First-principles data

B3LYP-D4/C-PCM predicts that the fourth transition state in the aqueous cleavage of the Si-N bond of Si(NH2)2F-NHSiH3 (a cluster model of silicon nitride) by acid hydrolysis with H3O⁺ (6 further explicit waters, etchant at 1 mol/L, associative path; at this point: Si-O forms) has a Si-N bond distance (bond to the leaving group) of 1.738 Å, a magnitude of the imaginary vibrational frequency of 60 cm^-1, an internuclear distance of the nascent Si–O bond of 2.381 Å and an attack angle relative to the bond to the leaving group of 177 °.
B3LYP-D4/C-PCM gives the second saddle point on the pathway for aqueous-phase Si–N cleavage by H3PO4 in a Si(NH2)2F–NHSiH3 cluster representing silicon nitride (4 further explicit waters, etchant at 1 mol/L, associative path; at this point: 2 H transfers) a Si-N bond distance (bond to the leaving group) of 1.735 Å and a magnitude of the imaginary vibrational frequency of 290 cm^-1.
ωB97X-D3(BJ) predicts that the reactant complex of the gas-phase reaction MoOF4 + Si(NH2)(OSiH3)3 → Mo(OSi(OSiH3)3)(NH2)F4 (singlet; second reactant: a molecular model of an amino group on oxide; surface modeled: silicon oxynitride) has a Si–N distance (bond broken in the reaction) of 1.78 Å, a bond order (Mayer) of the Si–N bond broken on going from reactants to products of 0.97, a Mo–N separation for the bond created by the reaction of 2.24 Å, a Mayer bond order (MBO) of the Mo–N bond created during the reaction of 0.57, a Si–O separation for the bond created by the reaction of 3.73 Å and a Mayer bond order (MBO) of the Si–O bond created during the reaction of 0.00.
B3LYP-D4/C-PCM gives Si(NH2)3-NHCH3 dissolved in water (pre-attack state, target bond denoted by the dash) a Si-N bond distance (bond to the leaving group) of 1.722 Å.
PBE0-D3(BJ) predicts that gaseous Si(NH2)3(NMe2) has a central-atom-to-ligand Si-N distance of 1.720 Å, an IAO charge on the central Si of 1.53 e and a q_Bader(Si), central atom of 3.16 e.
ωB97X-D3(BJ) gives the transition state of the gas-phase reaction Si(CH3)2(N(CH3)2)2 + SiH(OSiH3)3 → SiH(CH3)2(N(CH3)2) + Si(OSiH3)3(N(CH3)2) (singlet path; second reactant: a molecular model of a hydride; surface modeled: silica) a length of the Si-N bond being cleaved of 2.17 Å, a Si–N Mayer BO (bond being broken) of 0.44, a length of the Si-H bond being cleaved of 1.85 Å, a Si–H Mayer BO (bond being broken) of 0.24, a distance between the Si and H atoms of the bond being made of 1.57 Å and a Mayer's bond order for the nascent silicon-hydrogen bond of 0.64.
B3LYP-D4/C-PCM predicts that the second intermediate in the aqueous cleavage of the Si-N bond of Si(NH2)2(OH)-NHSiH3 (a cluster model of silicon nitride) by NH2OH (by its O) (3 further explicit waters, etchant at 1 mol/L, associative path; at this point: adduct) has a Si-N bond distance (bond to the leaving group) of 1.735 Å.
B3LYP-D4/C-PCM gives the third transition state in the aqueous cleavage of the Si-N bond of Si(NH2)2(OH)-NHSiH3 (a cluster model of silicon nitride) by F⁻ with NH4⁺ (3 further explicit waters, etchant at 1 mol/L, its parts already together, associative path; at this point: H transfer) a Si-N bond distance (bond to the leaving group) of 1.742 Å and a magnitude of the imaginary vibrational frequency of 542 cm^-1.
B3LYP-D4/C-PCM gives the third intermediate in the aqueous cleavage of the Si-N bond of Si(NH2)3-NH2 (a cluster model of silicon nitride) by HO2⁻ (keeping its O-O bond) (3 further explicit waters, etchant at 1 mol/L, associative path; at this point: adduct) a Si-N bond distance (bond to the leaving group) of 2.111 Å, a length of the new Si-O bond of 1.748 Å and an angle between the newly formed bond and the leaving-group bond of 175 °.
B3LYP-D4/C-PCM gives the first transition structure in the reaction where HF cleaves the Si–N bond of Si(NH2)2(OH)–N(SiH3)2 (a molecular model of silicon nitride) in water (3 further explicit waters, etchant at 1 mol/L, associative path; at this point: Si-F forms) a Si-N bond distance (bond to the leaving group) of 1.712 Å, a magnitude of the imaginary vibrational frequency of 75 cm^-1, an internuclear distance of the nascent Si–F bond of 2.666 Å and an attack angle relative to the bond to the leaving group of 82 °.
B3LYP-D4/C-PCM gives the second transition state in the aqueous cleavage of the Si-N bond of Si(NH2)2F-NHSiH3 (a cluster model of silicon nitride) by water (2 further explicit waters, in pure water, associative path; at this point: 3 H transfers) a Si-N bond distance (bond to the leaving group) of 1.750 Å and a magnitude of the imaginary vibrational frequency of 780 cm^-1.
B3LYP-D4/C-PCM predicts that the first transition state in the aqueous cleavage of the Si-N bond of Si(NH2)3-NH2 (a cluster model of silicon nitride) by F⁻ (3 further explicit waters, etchant at 1 mol/L, associative path; at this point: Si-F forms) has a Si-N bond distance (bond to the leaving group) of 1.761 Å, a magnitude of the imaginary vibrational frequency of 164 cm^-1, an internuclear distance of the nascent Si–F bond of 2.358 Å and an attack angle relative to the bond to the leaving group of 79 °.
B3LYP-D4/C-PCM gives the first transition structure in the reaction where H2SO4 cleaves the Si–N bond of Si(NHSiH3)2F–NHSiH3 (a molecular model of silicon nitride) in water (3 further explicit waters, etchant at 1 mol/L, its parts already together, associative path; at this point: Si-O forms and 2 H transfers) a Si-N bond distance (bond to the leaving group) of 1.826 Å, a magnitude of the imaginary vibrational frequency of 69 cm^-1, an internuclear distance of the nascent Si–O bond of 2.348 Å and an attack angle relative to the bond to the leaving group of 83 °.
B3LYP-D4/C-PCM gives the fourth transition state in the aqueous cleavage of the Si-N bond of Si(OSiH3)2(OH)-NHSiH3 (a cluster model of silicon oxynitride) by F⁻ (3 further explicit waters, etchant at 1 mol/L, associative path; at this point: Si-N breaks) a Si-N bond distance (bond to the leaving group) of 2.321 Å and a magnitude of the imaginary vibrational frequency of 113 cm^-1.
B3LYP-D4/C-PCM predicts that the third intermediate in the aqueous cleavage of the Si-N bond of Si(NHSiH3)(NH2)2-NHSiH3 (a cluster model of silicon nitride) by acid hydrolysis with H3O⁺ (3 further explicit waters, etchant at 1 mol/L, associative path; at this point: adduct) has a Si-N bond distance (bond to the leaving group) of 1.788 Å, a length of the new Si-O bond of 1.757 Å and an angle between the newly formed bond and the leaving-group bond of 89 °.
B3LYP-D4/C-PCM predicts that the second transition state in the aqueous cleavage of the Si-N bond of Si(OH)3-N(SiH3)2 (a cluster model of silicon nitride) by HF with HCl (3 further explicit waters, etchant at 1 mol/L, its parts already together, associative path; at this point: Si-N breaks) has a Si-N bond distance (bond to the leaving group) of 2.374 Å and a magnitude of the imaginary vibrational frequency of 197 cm^-1.
B3LYP-D4/C-PCM gives TS3 of the aqueous Si(NH2)2F-NHSiH3 + H3PO4 reaction (Si–N cleavage, cluster model of SiN_x) (4 further explicit waters, etchant at 1 mol/L, associative path; at this point: Si-O forms) a Si-N bond distance (bond to the leaving group) of 1.712 Å, a magnitude of the imaginary vibrational frequency of 61 cm^-1, an internuclear distance of the nascent Si–O bond of 2.860 Å and an attack angle relative to the bond to the leaving group of 178 °.
B3LYP-D4/C-PCM predicts that the third transition state in the aqueous cleavage of the Si-N bond of Si(NH2)2(OH)-NH2 (a cluster model of silicon nitride) by acid hydrolysis with H3O⁺ (3 further explicit waters, etchant at 1 mol/L, associative path; at this point: Si-N breaks) has a Si-N bond distance (bond to the leaving group) of 2.934 Å and a magnitude of the imaginary vibrational frequency of 126 cm^-1.
B3LYP-D4/C-PCM predicts that the second transition state in the aqueous cleavage of the Si-N bond of Si(OSi(OH)3)(OH)2-NHSiH3 (a cluster model of nitride with silica on it) by HF2⁻ (3 further explicit waters, etchant at 1 mol/L, associative path; at this point: 2 H transfers) has a Si-N bond distance (bond to the leaving group) of 1.802 Å and a magnitude of the imaginary vibrational frequency of 841 cm^-1.
B3LYP-D4/C-PCM gives the second reaction intermediate (IM2) in the aqueous-phase Si–N scission of the SiCN model cluster Si(NH2)3-NHSi(CH3)3 by H3PO4 (3 further explicit waters, etchant at 1 mol/L, associative path; at this point: adduct) a Si-N bond distance (bond to the leaving group) of 1.869 Å, a length of the new Si-O bond of 1.746 Å and an angle between the newly formed bond and the leaving-group bond of 92 °.
ωB97X-D3(BJ) predicts that the reactant complex of the gas-phase silylation Cu(Me-amd) + Si2H6 → Cu(SiH3) + SiH3N(C(CH3)(NCH3))(CH3) (singlet; Me-amd: N,N'-dimethylacetamidinate) has a Si–N separation for the bond created by the reaction of 3.42 Å and a Mayer bond order (MBO) of the Si–N bond created during the reaction of 0.07.
B3LYP-D4/C-PCM predicts that the fourth transition state in the aqueous cleavage of the Si-N bond of Si(NHSiH3)2F-NHSiH3 (a cluster model of silicon nitride) by HF with H3PO4 (3 further explicit waters, etchant at 1 mol/L, its parts already together, associative path; at this point: 2 H transfers) has a Si-N bond distance (bond to the leaving group) of 1.953 Å and a magnitude of the imaginary vibrational frequency of 680 cm^-1.
ωB97X-D3(BJ) predicts that the [NH3···SiCl(OSiH3)3]‡ transition state on the gas-phase pathway to HCl + Si(NH2)(OSiH3)3 (singlet path; second reactant: a molecular model of a chloride; surface modeled: silica) has a distance between the Si and N atoms of the bond being made of 1.88 Å and a Mayer's bond order for the nascent silicon-nitrogen bond of 0.83.
B3LYP-D4/C-PCM gives the first transition state in the aqueous cleavage of the Si-N bond of Si(NH2)2(OH)-NH2 (a cluster model of silicon nitride) by F⁻ (3 further explicit waters, etchant at 1 mol/L, associative path; at this point: Si-F forms) a Si-N bond distance (bond to the leaving group) of 1.750 Å, a magnitude of the imaginary vibrational frequency of 170 cm^-1, an internuclear distance of the nascent Si–F bond of 2.284 Å and an attack angle relative to the bond to the leaving group of 80 °.
B3LYP-D4/C-PCM predicts that the sixth intermediate in the aqueous cleavage of the Si-N bond of Si(NH2)F2-NHSiH3 (a cluster model of silicon nitride) by F⁻ (3 further explicit waters, etchant at 1 mol/L, associative path; at this point: adduct) has a Si-N bond distance (bond to the leaving group) of 2.050 Å, a length of the new Si-O bond of 1.752 Å and an angle between the newly formed bond and the leaving-group bond of 89 °.
ωB97X-D3(BJ) predicts that gaseous Si(NH2)(NMe2)2 (name: amidobis(dimethylamido)silicon) has a Si–N distance (center to ligand) of 1.734 Å, a smallest N–Si–N bond angle of 108 ° and a maximum N-Si-N angle of 109 °.
B3LYP-D4/C-PCM gives the first transition state in the aqueous cleavage of the Si-N bond of Si(OH)3-NH2 (a cluster model of silicon nitride) by water (helped by acetic acid) (3 further explicit waters, etchant at 1 mol/L, associative path; at this point: Si-O forms and H transfer) a Si-N bond distance (bond to the leaving group) of 1.885 Å, a magnitude of the imaginary vibrational frequency of 128 cm^-1, an internuclear distance of the nascent Si–O bond of 2.326 Å and an attack angle relative to the bond to the leaving group of 178 °.
B3LYP-D4/C-PCM gives the first intermediate in the aqueous cleavage of the Si-N bond of Si(NH2)3-NHSiH3 (a cluster model of silicon nitride) by NH3 (3 further explicit waters, etchant at 1 mol/L, associative path; at this point: adduct) a Si-N bond distance (bond to the leaving group) of 1.752 Å.
B3LYP-D4/C-PCM gives the second transition state in the aqueous cleavage of the Si-N bond of Si(OH)3-NH2 (a cluster model of silicon nitride) by F⁻ (2 further explicit waters, etchant at 1 mol/L, associative path; at this point: H transfer) a Si-N bond distance (bond to the leaving group) of 1.858 Å and a magnitude of the imaginary vibrational frequency of 1015 cm^-1.
B3LYP-D4/C-PCM predicts that the first intermediate in the aqueous cleavage of the Si-N bond of SiF3-NH2 (a cluster model of silicon nitride) by F⁻ (3 further explicit waters, etchant at 1 mol/L, associative path; at this point: adduct) has a Si-N bond distance (bond to the leaving group) of 1.723 Å.
B3LYP-D4/C-PCM gives the second transition state in the aqueous cleavage of the Si-N bond of Si(CH2SiH3)(OH)2-NHSiH3 (a cluster model of SiCN) by HF2⁻ (3 further explicit waters, etchant at 1 mol/L, associative path; at this point: Si-N breaks) a Si-N bond distance (bond to the leaving group) of 2.434 Å and a magnitude of the imaginary vibrational frequency of 136 cm^-1.
B3LYP-D4/C-PCM predicts that the first transition state in the aqueous cleavage of the Si-N bond of Si(OH)2-NH in the ring Si(OH)2NH(SiH2NH)2 (a cluster model of silicon nitride) by acid hydrolysis with H3O⁺ (3 further explicit waters, etchant at 1 mol/L, associative path; at this point: Si-O forms) has a Si-N bond distance (bond to the leaving group) of 1.887 Å, a magnitude of the imaginary vibrational frequency of 97 cm^-1, an internuclear distance of the nascent Si–O bond of 2.456 Å and an attack angle relative to the bond to the leaving group of 173 °.